First-principles data

zinc-blende CdTe (F-43m), Sb on Cd's site, in the growth that favours it most, with chemical potentials relative to the elements of 0 eV for Sb and -0.81 eV for Cd
functional: r²SCAN+rVV10 with HSE06 band edges
remark: not checked against measurements
formation energy in the +2 charge state with the Fermi level at the valence band maximum: 0.32 eV
formation energy in the +1 charge state with the Fermi level at the valence band maximum: 0.36 eV
formation energy in the -1 charge state with the Fermi level at the valence band maximum: 3.30 eV
formation energy in the -2 charge state with the Fermi level at the valence band maximum: 5.16 eV
formation energy (E$_{F}$ = E$_{g}$/2): 1.14 eV

amorphous In-Ga-Zn oxide (In:Ga:Zn = 3:1:1), O atom (bonded to 2 In and 1 Ga; 2.79 Å from the defect) at an O vacancy (charge 0; the missing O was bonded to 3 In and 1 Zn; nearest metals In at 1.8 Å, In at 2.1 Å, Zn at 2.4 Å, In at 2.4 Å and Ga at 2.9 Å)
functional: r2SCAN
remark: such values missed their lab check; a learned potential made the glass
¹⁷O quadrupole coupling C_Q (eQV_zz/h): 6.16 MHz
EFG tensor asymmetry: 0.26

a bilayer of HfSSe (S-Hf-Se from the bottom) on ZrS2 in AbC BcA stacking, sites lettered from the bottom, anions in capitals, strained to a common lattice
functional: rev-vdW-DF2
remark: not checked against measurements; sensitive to the choice of valence shells
ΔE relative to AbC AbC stacking: 27.65 meV per unit cell
van der Waals gap (distance between facing atomic planes): 3.079 Å

N$_{2}$H$_{4}$* → NH$_{2}$NH* + H* on Mo(321) already carrying 10.8 × 10¹⁴ F adatoms/cm², periodic surface cell of 1.11 square nanometres
functional: harmonic transition-state theory on RPBE//rev-vdW-DF2
remark: any barrier to entering the layer is left out
log10 of the probability of reaction per impinging gas molecule at 300 °C, provided the layer does not block it: -9.8

the gas-phase protolysis Hf(OH)3I + H2O → Hf(OH)4 + HI
functional: transition-state theory with Eckart tunneling on PW6B95-D3(BJ)//ωB97X-D3(BJ)
remark: the same calculation in ωB97M-V missed its lab check on rates
log10 of the high-pressure-limit rate constant (cm³ molecule⁻¹ s⁻¹) at 100 °C: -16.8
log10 of the high-pressure-limit rate constant (cm³ molecule⁻¹ s⁻¹) at 200 °C: -16.1
log10 of the high-pressure-limit rate constant (cm³ molecule⁻¹ s⁻¹) at 300 °C: -15.5
log10 of the high-pressure-limit rate constant (cm³ molecule⁻¹ s⁻¹) at 400 °C: -15.1

unsupported (0001) film of hexagonal (P-3m1) La$_{2}$O$_{3}$, 4 cation layers thick, -2% biaxially strained bare slab, indexed to a 3.9 × 3.9 × 6.1 Å cell
functional: HSE06 on r²SCAN+rVV10 geometries
remark: not checked against measurements; the k-mesh can miss a band edge
mean ionization potential (IP) of the top and bottom surfaces: 6.70 eV
χ (mean of both faces): 1.07 eV
calculated bandgap (counting any surface states): 5.64 eV

H$_{3}$PO$_{4}$-mediated Si–N bond breaking with H$_{3}$O⁺ participation in the Si(NH$_{2}$)$_{2}$(OH)-N(SiH$_{3}$)$_{2}$ cluster model of SiN_x in aqueous media, extra explicit H2O: 3, etchant: 1 mol/L, preassociated, mechanism: associative
functional: ωB97M-V/SMD//B3LYP-D4
remark: this method missed its lab check; probably overstates the barrier, as another protonated group would leave first; ωB97M-V's Si-N barriers are far below those from measured etch rates
largest free energy barrier at 25 °C measured from the reactants or any preceding minimum: 38.8 kJ mol⁻¹
log₁₀(k$_{TST}$/s⁻¹) per bond (25 °C, [preassociated etchant] = 1 M): 6.0

initially unpassivated ruthenium (10$\bar{1}$0) surface with sulfur adsorbed to an areal density of 4.4 atoms/nm², reaction 1/2 S2(g) → S(surface), in-plane supercell area: 0.92 nm2
functional: r²SCAN+rVV10
remark: this method missed its lab check; r2SCAN+rVV10's magnetism here may be an artefact
mean ΔE$_{rxn}$ from zero up to this coverage: -3.73 eV
interval-averaged reaction energy (coverage from 2.2/nm² to the current coverage): -3.70 eV